Rb4WS4 (space group P-43m) by PET-OMat-S (machine-learned potential) -> K$_{0}$ 10 GPa
HfWN$_{2}$ (space group C2/m, No. 12) by AM05 -> average volume per atom 11 Å3/atom
HfTiSi$_{2}$ (space group P2$_{1}$/m, No. 11), +1% biaxial strain in the (100) plane by MACE-MPA-0 (machine-learned potential) -> ΔE vs. the undeformed cell 3.354 meV per atom, mean in-plane normal stress in the tension-positive convention 3.295 GPa
Co$_{2}$PtNi (space group C2/m, No. 12) by MACE-MPA-0 (machine-learned potential) -> K$_{0}$ 216 GPa
PbSi$_{4}$Ge$_{5}$ (space group I$\bar{4}$m2, No. 119), +2% biaxial strain in the (001) plane by revTPSS -> DOS near E$_{F}$ (about ±0.2 eV) 0.051 states/eV per atom
AgVO3 (space group Fd-3m), on the lattice of AgSbO3 by PBEsol -> theoretical E$_{g}$ (direct) 0.948 eV
Zr$_{6}$Fe$_{7}$Zn$_{16}$ (space group Fm$\bar{3}$m, No. 225) by PBE -> largest local magnetic moment (spin contribution) 2.470 μB
TiCrMn (space group Amm2, No. 38) by PBE -> formation enthalpy -0.2 eV atom⁻¹
B$_{3}$NPAs (space group P3m1, No. 156) by r2SCAN (remark: doubtful: the gap is so narrow that the bands may be crossed or inverted) -> theoretical energy band gap 0.1 eV
Ge$_{2}$S$_{3}$Se, 2D slab by PBEsol (remark: doubtful) -> ionisation energy 5.6 eV
Cr2In (space group I4/mmm) by SevenNet-l3i5 (machine-learned potential) (remark: without LO-TO splitting) -> highest-frequency Γ mode without LO–TO splitting 249 cm⁻¹
GeSiO$_{4}$ (space group P2$_{1}$, No. 4) by PET-OMat-S (machine-learned potential) -> average volume per atom 15 Å3/atom
GeP, sheet by HSE06 -> ionisation energy 6.0 eV
NiSi (space group Pmmn, No. 59), +2.4% biaxial strain in the (100) plane, other dimensions held by PBEsol -> DOS near E$_{F}$ (about ±0.2 eV) 0.288 states/eV per atom, ⟨v$_{F}$⟩ 5.629 10⁵ m/s, ΔE vs. the undeformed cell 17.39 meV per atom, mean in-plane normal stress in the tension-positive convention 9.586 GPa
B1 KF, +0.8% biaxial strain in the (001) plane by r2SCAN -> calculated density 2.535 g/cc, ⟨d$_{NN}$⟩ 2.651 Å, shortest bond length from F to its first coordination sphere 2.651 Å, longest F bond length in the first coordination shell 2.679 Å, strain along the (001) plane normal -0.286 % [measured: unstrained KF (Fm-3m): density 2.49 g/cm³ (initial density of shock specimen)]
HfTiSe$_{4}$ (space group P2$_{1}$/m, No. 11), P21/m order with 25% unlike pairs by PBE -> calculated density 6.752 g/cc, ⟨d$_{NN}$⟩ 2.647 Å, unit cell dimension a 6.833 Å, b 3.857 Å, cell length c 10.61 Å, β (conventional cell) 107.4 degrees
Nb (space group Fm$\bar{3}$m, No. 225) by GFN1-xTB (tight binding) (remark: doubtful: the cell is unstable against strain in DFT) -> stiffness matrix element C11 35.41 GPa, stiffness matrix element C12 109.0 GPa, stiffness matrix element C44 -25.46 GPa
NaPSeTe (space group R3m, No. 160) by PBEsol -> formation enthalpy -0.3 eV atom⁻¹
YSc (space group P-6m2), +1.5% uniaxial strain along [0001] by rSCAN -> theoretical energy band gap 0.0 eV
W$_{4}$Se$_{5}$Te$_{3}$ (space group Pm, No. 6) by r²SCAN+D3(BJ) -> average distance from the W site to its 6 nearest neighbors 2.602 Å
La$_{3}$Pt$_{3}$Sb$_{4}$ (space group I$\bar{4}$3d, No. 220) by PET-MAD-S 1.6 (machine-learned potential) -> average volume per atom 25 Å3/atom
GaNbCS (space group R3m, No. 160) by optB88-vdW (remark: doubtful: it includes the strain energy of another functional's geometry) -> formation enthalpy -0.4 eV atom⁻¹
CuGaS$_{2}$ (space group R3m, No. 160) by PBE -> theoretical energy band gap 0.2 eV [measured: CuGaS2 (phase not stated): band gap 2.55 eV (single crystal, 10 K, exciton continuum energy, A exciton series)]
GaAl$_{3}$N$_{4}$ (space group Pm, No. 6), +2% biaxial strain in the (010) plane by LDA -> electron band mass 0.28 m_0